crystal; symmetry; system; functional; remark; substitution energy E_sub [eV]
SnPtO4; P2/m; Sb substituting for Sn, 1 in 4; SCAN+rVV10; doubtful: it includes the strain energy of another functional's geometry; 1.36
Co2GeSi; R3; Cu substituting for Ge (site 2 of 2), 1 in 8; r²SCAN+rVV10; doubtful: it includes the strain energy of another functional's geometry; 0.21
SrAgO2; P4/mmm, tetragonal; substitutional manganese impurity at the silver site, 1/8 substitution; PBEsol; -; -3.12
Li2CoGeS4; Pc, monoclinic; substitutional tellurium impurity at the sulfur site (site 1 of 4), 1/16 substitution; LDA; doubtful: it includes the strain energy of another functional's geometry; 1.37
D022 NbAl3; I4/mmm; Sn substituting for Al (site 2 of 2), 1 in 27; r²SCAN; -; 1.17
Ti4Ir7Si6; Im-3m, cubic; substitutional niobium impurity at the titanium site, 1/8 substitution; optPBE-vdW; doubtful: it includes the strain energy of another functional's geometry; 1.15
TiIrPt2; P4/mmm; Ni substituting for Pt, 1 in 16; r²SCAN; -; 0.51
Ti4Al; C2/c, monoclinic; substitutional thallium impurity at the aluminum site, 1/6 substitution; HSE06; doubtful: it includes the strain energy of another functional's geometry; 1.05
Pb6STe5; P-1, triclinic; substitutional gallium impurity at the lead site (next to 1 S and 5 Te), 1/12 substitution; LDA; doubtful: it includes the strain energy of another functional's geometry; 0.86
SnSi7; I-42m, tetragonal; substitutional gallium impurity at the tin site, 1/4 substitution; WC; doubtful: it includes the strain energy of another functional's geometry; 0.19
HfZrV4; F-43m, cubic; substitutional tantalum impurity at the hafnium site, 1/4 substitution; optB88-vdW; doubtful: it includes the strain energy of another functional's geometry; -0.21
IrNiSi; F-43m, cubic; substitutional gallium impurity at the silicon site, 1/8 substitution; HSE06; -; 1.68
CdHg2S2Se; C2, monoclinic; substitutional antimony impurity at the selenium site, 1/4 substitution; rev-vdW-DF2; doubtful: it includes the strain energy of another functional's geometry; 1.07
MoPd6Al; P4/mmm; W substituting for Mo, 1 in 4; r²SCAN; -; 0.03
Rh2NiZn4; I4/mmm, tetragonal; substitutional gallium impurity at the zinc site, 1/16 substitution; PBEsol; -; -0.67
Ta3Nb3AsP5; P1; Hf substituting for Ta (next to 4 As and 2 P), 1 in 12; BEEF-vdW; -; -0.39
Co4Ga3Ge; P4/mmm, tetragonal; substitutional iron impurity at the cobalt site (8-fold site), 1/16 substitution; PBEsol; -; 0.22
D024 TiPt3; P63/mmc; Bi substituting for Ti (site 2 of 2), 1 in 12; MACE-MPA-0 (machine-learned potential); -; 3.39
Hf3Sn2S5Se5; P3m1, trigonal; substitutional indium impurity at the tin site (site 2 of 2), 1/6 substitution; PET-OMat-S (machine-learned potential); doubtful: it includes the strain energy of another functional's geometry; 0.33
Ta2Si; I4/mcm, tetragonal; substitutional platinum impurity at the silicon site, 1/8 substitution; r²SCAN-L; doubtful: it includes the strain energy of another functional's geometry; 0.44
cubic Laves phase ZrMo2; -; substitutional niobium impurity at the zirconium site, 1/8 substitution; MACE-MPA-0 (machine-learned potential); -; 0.54
In2Al3PAs4; P1, triclinic; substitutional silicon impurity at the phosphorus site, 1/4 substitution; SevenNet-0 (machine-learned potential); -; 1.36
NiAs-type AlP; P63/mmc; Co substituting for Al, 1 in 18; r²SCAN; -; 0.87
Pt2Te3; C2/m; W substituting for Pt (next to 3 Pt and 3 Te), 1 in 12; r²SCAN+rVV10; -; 1.97
Cs2SbOF5; I4mm, tetragonal; substitutional rubidium impurity at the cesium site, 1/8 substitution; LDA; doubtful: it includes the strain energy of another functional's geometry; 0.17
D019 Ti3In; P63/mmc, hexagonal; substitutional palladium impurity at the indium site, 1/6 substitution; r²SCAN; -; 0.44
LaZn3In; C2/m; Ga substituting for Zn (4-fold site), 1 in 18; vdW-DF2; doubtful: it includes the strain energy of another functional's geometry; -0.10
AlB2; P6/mmm, hexagonal; substitutional gallium impurity at the boron site, 1/48 substitution; PET-MAD-S 1.6 (machine-learned potential); -; 3.61
Ta3CrC4; P4/mmm, tetragonal; substitutional iron impurity at the chromium site, 1/4 substitution; PBEsol; -; 1.01
L12 PtCu3; -; substitutional arsenic impurity at the copper site, 1/24 substitution; PBEsol; -; -0.40
MoSi2-type Au2Al; I4/mmm, tetragonal; substitutional silver impurity at the aluminum site, 1/9 substitution; HSE06; -; 1.11
InAl3N2P2; P3m1; Si substituting for Al (site 2 of 3), 1 in 12; HSE06; doubtful: it includes the strain energy of another functional's geometry; 2.53